## ScInS2 [R-3m]
HSE06+SOC results
intrinsic σ/τ at 600 K: 0.0023 ×10¹⁸ per Ω m s
intrinsic σ/τ at 900 K: 0.059 ×10¹⁸ per Ω m s

## MoO3 [R3c]
DFT (r2SCAN) results
upper limit of the phonon spectrum: 1021 1/cm
DOS-weighted average phonon frequency ω_av: 408 1/cm
Debye temp. (from avg. phonon frequency): 782 K
maximum phonon gap: 256 1/cm
ZPVE: 75.9 meV atom⁻¹
specific heat c_v at 298 K: 0.500 kJ/(kg K)
lab value: MoO3 (Pnma): Debye temperature = 340 K (calorimetric, specific heat)